compound & symmetry & system & functional & remark & result \\
\hline
Bi$_{2}$HoO$_{4}$Br & P4/mmm & - & r²SCAN & 4f levels left out & energy above the hull (EAH) 0.0 meV atom⁻¹; mass per unit volume 8.73 g/cm^3; energy of formation including the spin-orbit interaction -2.103 eV atom⁻¹ \\
Y$_{2}$NBr$_{2}$Cl & C2/m & at 300 K & r2SCAN+rVV10 & - & grain-interior phonon thermal conductivity parallel to a at 100 nm grain size 0.93 W/m-K; b-axis lattice thermal conductivity of a single 100 nm grain 5.2 W/m-K; κ$_{L}$ ∥ c (within one 100 nm grain) 1.5 W/m-K \\